Task: estimate the DFT (PBEsol) result for the magnesium copper gold germanide Mg4Cu2AuGe (C2/m).
Answer: electronic density of states near the Fermi level (within about 0.4 eV) 0.285 states/eV per atom and alloy formation enthalpy from the R-3m parent compounds Mg4Au3Ge and Mg4Cu3Ge -14.50 meV/atom

Task: estimate the BLYP result for the platinum zinc lead antimonide Pt3ZnPbSb (Amm2).
Answer: electronic density of states near the Fermi level (within about 0.4 eV) 0.359 states/eV per atom

Q: What does MS-PBEl give for a neutral Th vacancy in ThPtAl (P31m) (54-atom cell)?
A: The electronic density of states near the Fermi level (within about 0.4 eV) is 0.533 states/eV per atom.

Task: estimate the r2SCAN+SOC result for the barium lanthanum oxide Ba4LaO5 (I4).
Answer: electronic density of states near the Fermi level (within about 0.4 eV) 0.215 states/eV per atom